{"compound": "model SiOCH: methylated a-SiO2, 2.8 Si-CH3 nm⁻², 1.4 OH nm⁻²", "system": "reaction O-[C4H12NSi]* + CoCp2 → O-Co(C5H5)* + [C4H12NSi]C5H5 (CoCp2 = bis(cyclopentadienyl)cobalt) at a full inhibitor layer of bis(dimethylamino)dimethylsilane (bound by SiMe2(NMe2)2 + H* → SiC4H12N* + C2H7N; 0.7 per nm²), 1.45 nm² cell, gas at 10 Pa", "method": "transition-state theory on r2SCAN+rVV10", "remark": "not checked against measurements; from a constrained structure, not a true saddle; one patch of a glass that a learned potential made; the final products' energy is unknown; the slab may have a lower form; with estimated vibrations", "log10 of the net rate per site in s⁻¹ at 150 °C, ignoring competing reactions": -45.3, "log10 of the net rate per site in s⁻¹ at 250 °C, ignoring competing reactions": -36.7, "log10 of the net rate per site in s⁻¹ at 350 °C, ignoring competing reactions": -30.8}
{"compound": "a-Si3N4 surface bearing 4.3 NH2 groups and 4.3 NH groups per nm²", "system": "reaction N-H* + HfCl4 → N-HfCl3* + HCl at a full inhibitor layer of acetic acid (bound by AcOH + NH2* → C2H3O2* + NH3; 4.3 per nm²), less one molecule per cell,, 1.16 nm² cell, gas at 10 Pa", "method": "transition-state theory on r2SCAN+rVV10", "remark": "not checked against measurements; its edge-sharing tetrahedra may be unusually reactive; one patch of a glass that a learned potential made; the slab has a lower form; with estimated vibrations", "log10 of the net rate per site in s⁻¹ at 150 °C, ignoring competing reactions": -5.6, "log10 of the net rate per site in s⁻¹ at 250 °C, ignoring competing reactions": -2.0, "log10 of the net rate per site in s⁻¹ at 350 °C, ignoring competing reactions": 0.4}